Calculated properties

VHfCa2O6 (P2_1/c)
functional: r2SCAN+U
elastic constant C44: 102 GPa
elastic constant C55: 87.2 GPa
elastic constant C66: 114 GPa
elastic constant C15: -4.7 GPa
elastic constant C25: 2.9 GPa
elastic constant C35: -4.1 GPa

C8H12BrNO3 (P1)
functional: r2SCAN+rVV10
elastic constant C24: 0.0 GPa
elastic constant C25: 0.0 GPa
elastic constant C26: 4.3 GPa
elastic constant C34: -0.2 GPa
elastic constant C35: -2.0 GPa
elastic constant C36: -1.2 GPa

BiInSr (Pnma)
functional: r2SCAN+rVV10
elastic constant C11: 36.5 GPa
elastic constant C12: 20.5 GPa
elastic constant C13: 22.1 GPa
elastic constant C22: 53.8 GPa
elastic constant C23: 31.5 GPa
elastic constant C33: 44.3 GPa

B-type Ho2Si2O7
functional: DFT (r2SCAN)
elastic constant C45: 11.8 GPa
elastic constant C46: 8.1 GPa
elastic constant C56: -5.0 GPa

MnMg2O4 (Cmmm)
functional: r2SCAN+U
elastic constant C44: 102 GPa
elastic constant C55: 77.3 GPa
elastic constant C66: 91.3 GPa

Au7Mn (I4/mmm)
functional: DFT (r2SCAN)
elastic constant C11: 171 GPa
elastic constant C12: 133 GPa
elastic constant C13: 136 GPa
elastic constant C33: 170 GPa
elastic constant C44: 39.3 GPa
elastic constant C66: 29.2 GPa

AgAuTe (C2/m)
functional: r2SCAN+rVV10
elastic constant C11: 68.6 GPa
elastic constant C12: 27.2 GPa
elastic constant C13: 35.0 GPa
elastic constant C22: 46.7 GPa
elastic constant C23: 47.9 GPa
elastic constant C33: 89.0 GPa

ordered Sr1.5Ca0.5Pt (C2/m)
functional: DFT (r2SCAN)
elastic constant C44: 11.5 GPa
elastic constant C55: 12.7 GPa
elastic constant C66: 22.0 GPa
elastic constant C15: 1.0 GPa
elastic constant C25: -0.3 GPa
elastic constant C35: 8.1 GPa